compound, system, functional, remark, shift of the vacuum level from the unmodified surface (against the potential deep in the slab) [eV]
hydroxylated anatase TiO2 (001) (4.7 terminal OH nm⁻²) loaded with 3.1 HF nm⁻², 1.28 nm² cell, rev-vdW-DF2//r²SCAN+rVV10, -, -0.11
OH-terminated amorphous HfO2 (6.7 nm⁻² initially) after OH-to-Br exchange of 5.0 nm⁻², 1.20 nm² cell, HSE06//r²SCAN+rVV10, "a rebuilt layer, which a real surface needn't reach; one patch of a glass that a learned potential made", 1.99
AlN(10-10) slab with 4.3 HF per nm² adsorbed on its originally bare surface, 0.93 nm² cell, rev-vdW-DF2//r²SCAN+rVV10, -, 1.47
originally adsorbate-free (111) facet of bixbyite In2O3 after an uptake of 3.4 HBr per nm², 1.78 nm² cell, HSE06//r²SCAN+rVV10, -, 0.96
"fluorinated monoclinic-phase ZrO2(-111) in a rearranged configuration carrying F, with O atoms replaced at an areal density of 3.0 nm⁻², each by 2 F", 1.33 nm² cell, r²SCAN+rVV10, "a rebuilt layer, which a real surface needn't reach", -0.24
"hydroxylated β-Ga2O3(010), with 5.8 terminal OH and 5.8 bridging OH per nm², after replacing 5.8 OH per nm² by Cl", 1.37 nm² cell, HSE06//r²SCAN+rVV10, -, 1.36
originally adsorbate-free (111) facet of bixbyite Y2O3 after an uptake of 0.5 HCl per nm², 1.94 nm² cell, r²SCAN+rVV10, -, 0.05
"Si(100)-p(2×2) + 8.5 F/nm², adsorbed on the bare buckled-dimer surface", 1.18 nm² cell, r²SCAN+rVV10, "a rebuilt layer, which a real surface needn't reach; this method missed its lab check on level shifts", 1.20